Computed values

Pt₂Si (diplatinum silicide) (I4/mmm, no. 139), r²SCAN geometry by DFT-HSE06 -> ballistic conductance per unit area across the (001) plane 0.990 ×10¹⁵ S/m², ballistic conductance per unit area across the (100) plane 0.480 ×10¹⁵ S/m², ballistic conductance per unit area across the (110) plane 0.528 ×10¹⁵ S/m², ballistic conductance per unit area across the (101) plane 0.688 ×10¹⁵ S/m², ballistic conductance per unit area across the (111) plane 0.618 ×10¹⁵ S/m²
BaIr₂In₉ (P6/mmm, no. 191), r²SCAN geometry by DFT-r2SCAN -> ballistic conductance per unit area across the (0001) plane 0.204 ×10¹⁵ S/m², ballistic conductance per unit area across the (101̄0) plane 0.155 ×10¹⁵ S/m², ballistic conductance per unit area across the (112̄0) plane 0.156 ×10¹⁵ S/m², ballistic conductance per unit area across the (101̄1) plane 0.194 ×10¹⁵ S/m²
NbNiGe (Pnma, no. 62), r2SCAN-optimized geometry with lattice parameters b < a < c by DFT-r2SCAN -> ballistic conductance per unit area across the (001) plane 0.357 ×10¹⁵ S/m², ballistic conductance per unit area across the (100) plane 0.491 ×10¹⁵ S/m², ballistic conductance per unit area across the (010) plane 0.298 ×10¹⁵ S/m², ballistic conductance per unit area across the (110) plane 0.343 ×10¹⁵ S/m², ballistic conductance per unit area across the (101) plane 0.445 ×10¹⁵ S/m², ballistic conductance per unit area across the (011) plane 0.328 ×10¹⁵ S/m²
V₂P (divanadium phosphide) (Pnma, no. 62), r2SCAN-optimized geometry with lattice parameters b < a < c by LAK -> ballistic conductance per unit area across the (001) plane 0.561 ×10¹⁵ S/m², ballistic conductance per unit area across the (100) plane 0.671 ×10¹⁵ S/m², ballistic conductance per unit area across the (010) plane 0.581 ×10¹⁵ S/m², ballistic conductance per unit area across the (110) plane 0.597 ×10¹⁵ S/m², ballistic conductance per unit area across the (101) plane 0.629 ×10¹⁵ S/m², ballistic conductance per unit area across the (011) plane 0.579 ×10¹⁵ S/m²
NiBe (nickel beryllide) (Pm3̄m, no. 221) by TASK (remark: not checked against measurements; the lattice has imaginary phonons at 295 K in one or more functionals) -> ballistic conductance per unit area across the (001) plane 1.02 ×10¹⁵ S/m², ballistic conductance per unit area across the (110) plane 1.00 ×10¹⁵ S/m², ballistic conductance per unit area across the (111) plane 1.03 ×10¹⁵ S/m², average Sharvin conductance per unit area over all plane orientations 1.02 ×10¹⁵ S/m²
beta′-AgZn (Pm-3m), r2SCAN structure by r²SCAN+SOC -> ballistic conductance per unit area across the (001) plane 0.916 ×10¹⁵ S/m², ballistic conductance per unit area across the (110) plane 0.896 ×10¹⁵ S/m², ballistic conductance per unit area across the (111) plane 0.950 ×10¹⁵ S/m²
BaGa₄ (I4/mmm, no. 139), r²SCAN geometry by DFT-HSE06 -> ballistic conductance per unit area across the (001) plane 0.253 ×10¹⁵ S/m², ballistic conductance per unit area across the (100) plane 0.416 ×10¹⁵ S/m², ballistic conductance per unit area across the (110) plane 0.369 ×10¹⁵ S/m², ballistic conductance per unit area across the (101) plane 0.400 ×10¹⁵ S/m², ballistic conductance per unit area across the (111) plane 0.364 ×10¹⁵ S/m²
Pd₄S (tetrapalladium sulfide) (P4̄2₁c, no. 114), r²SCAN geometry by r²SCAN+SOC -> ballistic conductance per unit area across the (001) plane 0.237 ×10¹⁵ S/m², ballistic conductance per unit area across the (100) plane 0.356 ×10¹⁵ S/m², ballistic conductance per unit area across the (110) plane 0.382 ×10¹⁵ S/m², ballistic conductance per unit area across the (101) plane 0.330 ×10¹⁵ S/m², ballistic conductance per unit area across the (111) plane 0.355 ×10¹⁵ S/m²
A15 trimolybdenum silicide, r²SCAN geometry by LAK -> ballistic conductance per unit area across the (001) plane 0.818 ×10¹⁵ S/m², ballistic conductance per unit area across the (110) plane 0.773 ×10¹⁵ S/m², ballistic conductance per unit area across the (111) plane 0.772 ×10¹⁵ S/m²
ZrCuSiP (P4/nmm, no. 129), r²SCAN geometry by DFT-r2SCAN -> ballistic conductance per unit area across the (001) plane 0.151 ×10¹⁵ S/m², ballistic conductance per unit area across the (100) plane 0.279 ×10¹⁵ S/m², ballistic conductance per unit area across the (110) plane 0.245 ×10¹⁵ S/m², ballistic conductance per unit area across the (101) plane 0.268 ×10¹⁵ S/m², ballistic conductance per unit area across the (111) plane 0.242 ×10¹⁵ S/m²
LaIr2As2 (P4/nmm), r2SCAN structure by DFT-HSE06 -> ballistic conductance per unit area across the (001) plane 0.240 ×10¹⁵ S/m², ballistic conductance per unit area across the (100) plane 0.396 ×10¹⁵ S/m², ballistic conductance per unit area across the (110) plane 0.381 ×10¹⁵ S/m², ballistic conductance per unit area across the (101) plane 0.383 ×10¹⁵ S/m², ballistic conductance per unit area across the (111) plane 0.373 ×10¹⁵ S/m²
L12 Pt₃In, r²SCAN geometry by DFT-HSE06 -> ballistic conductance per unit area across the (001) plane 0.735 ×10¹⁵ S/m², ballistic conductance per unit area across the (110) plane 0.731 ×10¹⁵ S/m², ballistic conductance per unit area across the (111) plane 0.746 ×10¹⁵ S/m²
Lu₆Ni₂Sn (Immm, no. 71), r2SCAN-relaxed structure, a < b < c by LAK -> ballistic conductance per unit area across the (001) plane 0.140 ×10¹⁵ S/m², ballistic conductance per unit area across the (100) plane 0.168 ×10¹⁵ S/m², ballistic conductance per unit area across the (010) plane 0.152 ×10¹⁵ S/m², ballistic conductance per unit area across the (110) plane 0.165 ×10¹⁵ S/m², ballistic conductance per unit area across the (101) plane 0.161 ×10¹⁵ S/m², ballistic conductance per unit area across the (011) plane 0.146 ×10¹⁵ S/m²
ZrCo₆Ge₆ (P6/mmm, no. 191), r²SCAN geometry by r²SCAN+SOC -> ballistic conductance per unit area across the (0001) plane 0.753 ×10¹⁵ S/m², ballistic conductance per unit area across the (101̄0) plane 0.306 ×10¹⁵ S/m², ballistic conductance per unit area across the (112̄0) plane 0.310 ×10¹⁵ S/m², ballistic conductance per unit area across the (101̄1) plane 0.459 ×10¹⁵ S/m²
rock-salt lanthanum monobismuthide, r²SCAN geometry by DFT-r2SCAN (remark: without dispersion, so weakly bound layers or chains may lie too far apart; its Fermi surface is small, so slight doping could change this greatly) -> ballistic conductance per unit area across the (001) plane 0.0264 ×10¹⁵ S/m², ballistic conductance per unit area across the (110) plane 0.0273 ×10¹⁵ S/m², ballistic conductance per unit area across the (111) plane 0.0277 ×10¹⁵ S/m²
L12 ZrIr3 (Pm-3m), r2SCAN structure by LAK -> ballistic conductance per unit area across the (001) plane 0.871 ×10¹⁵ S/m², ballistic conductance per unit area across the (110) plane 0.844 ×10¹⁵ S/m², ballistic conductance per unit area across the (111) plane 0.855 ×10¹⁵ S/m²
Li₂Rh₃B₂ (Pbam, no. 55), relaxed using the r2SCAN functional, c the shortest axis and b the longest by LAK -> ballistic conductance per unit area across the (111) plane 0.364 ×10¹⁵ S/m²
L12 Pt₃Ag (Pm3̄m, no. 221), r²SCAN geometry by DFT-HSE06 -> ballistic conductance per unit area across the (001) plane 1.03 ×10¹⁵ S/m², ballistic conductance per unit area across the (110) plane 1.03 ×10¹⁵ S/m², ballistic conductance per unit area across the (111) plane 1.01 ×10¹⁵ S/m²
LuNiSn₄ (Cmmm, no. 65), r2SCAN cell and atomic positions, with b > c > a by r²SCAN+SOC -> ballistic conductance per unit area across the (001) plane 0.387 ×10¹⁵ S/m², ballistic conductance per unit area across the (100) plane 0.451 ×10¹⁵ S/m², ballistic conductance per unit area across the (010) plane 0.167 ×10¹⁵ S/m², ballistic conductance per unit area across the (110) plane 0.447 ×10¹⁵ S/m², ballistic conductance per unit area across the (101) plane 0.409 ×10¹⁵ S/m², ballistic conductance per unit area across the (011) plane 0.384 ×10¹⁵ S/m²
L21 Ni₂ZnGe by DFT-HSE06 (remark: not checked against measurements) -> ballistic conductance per unit area across the (001) plane 1.05 ×10¹⁵ S/m², ballistic conductance per unit area across the (110) plane 1.03 ×10¹⁵ S/m², ballistic conductance per unit area across the (111) plane 1.05 ×10¹⁵ S/m², average Sharvin conductance per unit area over all plane orientations 1.04 ×10¹⁵ S/m²
cubic BaPtAs, r²SCAN geometry by DFT-PBEsol (remark: without dispersion, so weakly bound layers or chains may lie too far apart) -> ballistic conductance per unit area across the (001) plane 0.112 ×10¹⁵ S/m², ballistic conductance per unit area across the (110) plane 0.112 ×10¹⁵ S/m², ballistic conductance per unit area across the (111) plane 0.112 ×10¹⁵ S/m²
LaNi₄B (P6/mmm, no. 191), r²SCAN geometry by DFT-HSE06 -> ballistic conductance per unit area across the (0001) plane 0.640 ×10¹⁵ S/m², ballistic conductance per unit area across the (101̄0) plane 0.258 ×10¹⁵ S/m², ballistic conductance per unit area across the (112̄0) plane 0.260 ×10¹⁵ S/m², ballistic conductance per unit area across the (101̄1) plane 0.412 ×10¹⁵ S/m²
HfRhSn (P6̄2m, no. 189), r²SCAN geometry by LAK -> ballistic conductance per unit area across the (0001) plane 0.497 ×10¹⁵ S/m², ballistic conductance per unit area across the (101̄0) plane 0.0580 ×10¹⁵ S/m², ballistic conductance per unit area across the (112̄0) plane 0.0569 ×10¹⁵ S/m², ballistic conductance per unit area across the (101̄1) plane 0.432 ×10¹⁵ S/m²
YNiSn (Pnma, no. 62), r2SCAN-optimized geometry with lattice parameters b < a < c by r²SCAN+SOC -> ballistic conductance per unit area across the (111) plane 0.470 ×10¹⁵ S/m²
ZrNi₄Zn (F4̄3m, no. 216), r²SCAN geometry by r²SCAN+SOC -> ballistic conductance per unit area across the (001) plane 0.433 ×10¹⁵ S/m², ballistic conductance per unit area across the (110) plane 0.446 ×10¹⁵ S/m², ballistic conductance per unit area across the (111) plane 0.452 ×10¹⁵ S/m²
beta-ZrNiH (Cmcm, no. 63), r2SCAN cell and atomic positions, with b > c > a by DFT-PBEsol -> ballistic conductance per unit area across the (001) plane 0.793 ×10¹⁵ S/m², ballistic conductance per unit area across the (100) plane 0.909 ×10¹⁵ S/m², ballistic conductance per unit area across the (010) plane 0.375 ×10¹⁵ S/m², ballistic conductance per unit area across the (110) plane 0.873 ×10¹⁵ S/m², ballistic conductance per unit area across the (101) plane 0.867 ×10¹⁵ S/m², ballistic conductance per unit area across the (011) plane 0.757 ×10¹⁵ S/m²
Zr3Au2Al (Fd-3m), r2SCAN structure by DFT-PBEsol -> ballistic conductance per unit area across the (001) plane 0.260 ×10¹⁵ S/m², ballistic conductance per unit area across the (110) plane 0.255 ×10¹⁵ S/m², ballistic conductance per unit area across the (111) plane 0.259 ×10¹⁵ S/m²
Cu4Al (P213), r2SCAN structure by DFT-PBEsol -> ballistic conductance per unit area across the (001) plane 0.434 ×10¹⁵ S/m², ballistic conductance per unit area across the (110) plane 0.433 ×10¹⁵ S/m², ballistic conductance per unit area across the (111) plane 0.444 ×10¹⁵ S/m²
W₃CoB₃ (Cmcm, no. 63), r2SCAN-relaxed structure, a < b < c by r²SCAN+SOC -> ballistic conductance per unit area across the (111) plane 0.332 ×10¹⁵ S/m²
CaCu5-type LaCu₅, r²SCAN geometry by DFT-r2SCAN -> ballistic conductance per unit area across the (0001) plane 0.915 ×10¹⁵ S/m², ballistic conductance per unit area across the (101̄0) plane 0.587 ×10¹⁵ S/m², ballistic conductance per unit area across the (112̄0) plane 0.599 ×10¹⁵ S/m², ballistic conductance per unit area across the (101̄1) plane 0.842 ×10¹⁵ S/m²
LiRuGa₂ (Fm3̄m, no. 225) by DFT-r2SCAN (remark: not checked against measurements) -> ballistic conductance per unit area across the (001) plane 0.857 ×10¹⁵ S/m², ballistic conductance per unit area across the (110) plane 0.853 ×10¹⁵ S/m², ballistic conductance per unit area across the (111) plane 0.847 ×10¹⁵ S/m², average Sharvin conductance per unit area over all plane orientations 0.855 ×10¹⁵ S/m²
ZrCuSi (Pnma, no. 62), r2SCAN-optimized geometry with lattice parameters b < a < c by LAK -> ballistic conductance per unit area across the (111) plane 0.367 ×10¹⁵ S/m²